Calculated properties

Compound & Symmetry & System & Method & Remark & Result \\
\hline
In$_3$GaAsSb$_3$ & R3m, rhombohedral & - & DFT (PBEsol) & - & elastic stiffness c44 20.76 GPa; Poisson's ratio (Hill) 0.291; empirical Vickers hardness estimate 3.438 GPa; v$_L$ (polycrystal) 3.707 km s⁻¹; speed of sound (shear waves, polycrystal) 2.011 km s⁻¹; Debye temperature derived from elastic moduli 211.5 K \\
Ca-Al compound CaAl$_2$ & R$\bar{3}$m, rhombohedral & - & r2SCAN meta-GGA & doubtful & average v$_F$ 7.748 10⁵ m/s \\
Li$_4$MnVP$_3$O$_{12}$ & P1, triclinic & - & PET-OMat-S (machine-learned potential) & - & polycrystalline shear modulus in the Voigt-Reuss-Hill approximation 39.85 GPa; E$_{VRH}$ 102.7 GPa; Poisson's ratio (Hill) 0.289; v$_L$ (polycrystal) 6.862 km s⁻¹; speed of sound (shear waves, polycrystal) 3.740 km s⁻¹; Debye temperature derived from elastic moduli 548.4 K \\
Sc3Cu4 & I4/mmm & +1.6% biaxial strain in the (001) plane, other dimensions held & HSE06 hybrid DFT & - & magnetic moment per atom 0.14 μB per atom \\